Computed values

Formula	Symmetry	System	Method	Remark	Result
CdZn₃Se₄	Amm2, No. 38	H in an interstitial position (Hᵢ)	r2SCAN+rVV10 with HSE06 band edges	-	ε(+1/-1) − Ev 1.36 eV; Ec − ε(+1/-1) 0.67 eV
LaZnSbO	P4/nmm, No. 129	missing Zn atom (V_Zn)	DD-RSH-CAM	-	acceptor ionization energy (0/-1) 0.01 eV; Ec − ε(0/-1) 0.78 eV; ε(-1/-2) − Ev 0.05 eV; Ec − ε(-1/-2) 0.74 eV
YBi(PO₄)₂	I4̄m2, No. 119	Mg incorporated on the Y sublattice (Mg_Y)	r2SCAN with HSE06 band edges	further charges may be stable	acceptor ionization energy (0/-1) 0.87 eV; Ec − ε(0/-1) 5.37 eV
anticotunnite Li₂O	-	C incorporated on the O sublattice (C_O)	r2SCAN with HSE06 band edges	further charges may be stable	ε(-1/-2) − Ev 4.93 eV; Ec − ε(-1/-2) 2.56 eV
Sc₁₁Nb₃O₂₄	P1, No. 1	missing O atom (V_O), site 1a at 0.47 0.15 0.01	r2SCAN with HSE06 band edges	further charges may be stable	ε(+2/+1) − Ev 3.83 eV; Ec − ε(+2/+1) 0.97 eV
Ca2BiGaO6	P21/c	Sn on Bi's site	HSE06	further charges may be stable	ε(+1/-1) − Ev 1.07 eV; Ec − ε(+1/-1) 1.68 eV
BaSb2O6	P-31m	K on Ba's site	HSE06	further charges may be stable	ε(+1/-1) − Ev 0.79 eV; Ec − ε(+1/-1) 4.04 eV
Sr2MgSb2	Cmc21	interstitial Sb	HSE06	-	acceptor ionization energy (0/-1) 0.61 eV; Ec − ε(0/-1) 0.75 eV
Al2BiSb	I-42d	C on Sb's site	r2SCAN+rVV10 with HSE06 band edges	-	acceptor ionization energy (0/-1) 0.03 eV; Ec − ε(0/-1) 1.24 eV
α-quartz SiO2	P3221	P on Si's site next to interstitial F	r2SCAN	P_Si–F_i(0) is lower with its parts further apart	ε(+1/0) − Ev 0.32 eV
SrAg₂SiS₄	I222, No. 23	F incorporated on the S sublattice (F_S)	r2SCAN with HSE06 band edges	-	ε(+1/-1) − Ev 1.02 eV; Ec − ε(+1/-1) 0.68 eV
Cu₂CdGeTe₂Se₂	C2, No. 5	Mg incorporated on the Cu sublattice (Mg_Cu)	r2SCAN+rVV10 with HSE06 band edges	-	ε(+1/0) − Ev 0.78 eV; donor ionization energy (+1/0) 0.01 eV